Simulation summary

BaO$_3$ in Aea2 by DFT (LDA) → direction-averaged hole mass m$_h$ (harmonic mean) 2.091 m_0
RbLiHgF$_6$ in P312, neutral F self-interstitial, 27-atom host supercell, chemical potentials taken from the elemental phases by r2SCAN+SOC → formation energy E$_f$ -0.25 eV
C15 TiCo$_2$ in Fd-3m, substitutional Si impurity at the Co site, site fraction 1/16 by DFT-HSE06 → N(E) within ~0.4 eV of E$_F$ 0.839 states/eV per atom
Sc6ZnTe2 in P-62m, (10-10) surface, 20.0 Å film by DFT (LDA) → vacuum work function 3.58 eV